First-principles data

r²SCAN gives Ca3La3Sb4 [P4/nmm] an energy above the convex hull of competing phases of 15 meV/atom and a N(E_F) of 0.25 per eV per atom.
r²SCAN predicts that Li4HfGeN4 [P21/m] has an energy above the convex hull of competing phases of 56 meV/atom.
r²SCANh predicts that SrAlGeH [P3m1] has an energy above the convex hull of competing phases of 9 meV/atom.
r²SCAN predicts that LiLaTiO4 [Ama2] has an energy above the convex hull of competing phases of 71 meV/atom.
r²SCAN predicts that ScZr3N5 (scandium zirconium nitride) [Cm, no. 8] has an energy above the convex hull of competing phases of 58 meV/atom.
r²SCAN gives Mn2OSe [P-4m2] an energy above the convex hull of competing phases of 43 meV/atom.
r²SCAN+U gives CoMoO(PO4) [C2/c] an energy above the convex hull of competing phases of 8 meV/atom.
r²SCAN+rVV10 predicts that Th2N2Te [I4/mmm, no. 139] has an energy above the convex hull of competing phases of -360 meV/atom.
r²SCAN predicts that ZrTi2O2 (zirconium titanium oxide) [Cmmm, no. 65] has an energy above the convex hull of competing phases of 31 meV/atom and a N(E_F) of 0.33 per eV per atom.
r²SCAN+D4 gives Li4BiS2Br3 [P3m1] an energy above the convex hull of competing phases of 10 meV/atom.
r²SCAN predicts that BaCu2S2 (barium copper sulfide) [I4/mmm, no. 139] has an energy above the convex hull of competing phases of 12 meV/atom.
r²SCAN gives the Ac-Cu-Sn compound AcCuSn [I41md, no. 109] an energy above the convex hull of competing phases of 37 meV/atom and a N(E_F) of 0.72 per eV per atom.
r²SCAN+rVV10 predicts that SrI2 (strontium iodide) [C2/m, no. 12] has an energy above the convex hull of competing phases of 48 meV/atom.
r²SCAN+U gives Co3OF4 [Imm2, no. 44] an energy above the convex hull of competing phases of 34 meV/atom.
r²SCAN predicts that Na4NiO4 (sodium nickel oxide) [P-1, no. 2] has an energy above the convex hull of competing phases of 32 meV/atom and a cohesive energy of the solid of 3.60 eV per atom.
r²SCAN+D4 predicts that NH4HPBr3 [P-1, no. 2] has an energy above the convex hull of competing phases of 34 meV/atom.
r²SCAN+U gives CaScMoO4 (calcium scandium molybdenum oxide) [Pnma, no. 62] an energy above the convex hull of competing phases of -9 meV/atom.
r²SCAN predicts that the Li-Zr-Ir-Sn compound LiZrIrSn [F-43m, no. 216] has an energy above the convex hull of competing phases of -128 meV/atom.
r²SCAN predicts that Ca2IrSi2 (calcium iridium silicide) [Immm, no. 71] has an energy above the convex hull of competing phases of 13 meV/atom and a N(E_F) of 0.46 per eV per atom.
LAK gives Sr2MgP2 (strontium magnesium phosphide) [Ibam, no. 72] an energy above the convex hull of competing phases of 18 meV/atom.
r²SCAN+rVV10 predicts that HgAg2GeTe4 [I-4, no. 82] has an energy above the convex hull of competing phases of 7 meV/atom.
r²SCAN+U gives Mg2VO3 (magnesium vanadium oxide) [C2/m, no. 12] an energy above the convex hull of competing phases of 4 meV/atom.
r²SCAN+U gives U5O13 (uranium oxide) [Pbam, no. 55] an energy above the convex hull of competing phases of 1 meV/atom.
r²SCAN gives the W-Os-Pt compound WOsPt [Pnma, no. 62] an energy above the convex hull of competing phases of 81 meV/atom, a cohesive energy of the solid of 7.37 eV per atom and a N(E_F) of 0.51 per eV per atom.
r²SCAN gives KTaO3 (potassium tantalum oxide) [Ima2, no. 46] an energy above the convex hull of competing phases of 80 meV/atom.
r²SCAN+rVV10 gives NaMnCd3P3 (sodium manganese cadmium phosphide) [R3m, no. 160] an energy above the convex hull of competing phases of 39 meV/atom.
r²SCAN gives Cr2La2As2O3 [I4/mmm, no. 139] an energy above the convex hull of competing phases of -1 meV/atom.
r²SCAN predicts that TlCu3Se2 (thallium copper selenide) [P-3m1, no. 164] has an energy above the convex hull of competing phases of 64 meV/atom.
r²SCAN+D4 gives Li6AsI3 [P63mc, no. 186] an energy above the convex hull of competing phases of 40 meV/atom.
r²SCAN+U gives MnFe2TcO6 (manganese iron technetium oxide) [Pc, no. 7] an energy above the convex hull of competing phases of 31 meV/atom.
r²SCAN+rVV10 gives PtTh2Cl2 (platinum thorium chloride) [P-3m1, no. 164] an energy above the convex hull of competing phases of 31 meV/atom and a N(E_F) of 0.46 per eV per atom.
r²SCAN+rVV10 predicts that the V-Ni-Ga compound VNi8Ga [P4/m, no. 83] has an energy above the convex hull of competing phases of 73 meV/atom and a N(E_F) of 0.96 per eV per atom.